Simulation summary

Compound & Space group & Case & Theory & Remark & Result & measured \\
\hline
BaLa2PtO5 & P4/mbm & Gd on La's site, in the growth that favours it most & r²SCAN with HSE06 band edges & further charges may be stable & formation energy (EF = Eg/2) 0.18 eV & - \\
Cu2CdSiS4 & Pmn21 & on the r2SCAN structure & G0W0 from r²SCAN, plus r²SCAN's shift by spin-orbit coupling & - & calculated Eg^dir 2.34 eV & band gap 2.45 eV (orthorhombic) \\
CoEuGe3 & I4mm & - & r²SCAN+U & - & ΘCW -30 K & - \\
I41md NbP(001) on Cmce Bi2TeO6(010) & - & - & r²SCAN+rVV10 & this method failed a lab check: work of separation & work of separation W_sep 2.04 J/m² & - \\